Computed values

At the r²SCAN level, C on Si's site next to N on C's site in 4H-SiC (P63mc) (4H polytype, charge -1, Cs symmetry, atom: the defect's C, with 3 C as neighbours) shows a highest local vibrational mode (LVM) frequency with only this atom allowed to move of 753 cm^-1, a second-highest vibrational wavenumber from the single-atom partial Hessian (all other atoms frozen) of 748 cm^-1 and an Einstein wavenumber along the softest principal axis (all other atoms fixed) of 466 cm^-1.